At the PBEsol level, cubic lanthanum cobaltite (space group Pm$\bar{3}$m) shows a density of states within about 0.2 eV of the Fermi energy of 0.834 states/eV per atom, a spin polarisation near the Fermi level of -79.08 % and a maximum atom-resolved spin moment of 1.218 μ_B. At the PET-OMat-S (machine-learned potential) level, HfN$_{3}$Ti$_{2}$ (space group C2/c) shows a bulk elastic modulus of 254 GPa. At the PET-OMat-S (machine-learned potential) level, N$_{4}$W$_{3}$Zr (space group C2/m) shows a cell volume per atom of 10.9 Å3/atom. At the PET-OMat-S (machine-learned potential) level, GaLi$_{2}$Sr (space group R$\bar{3}$m) shows a lowest zone-center optical phonon frequency (negative if imaginary) of 77.11 cm-1.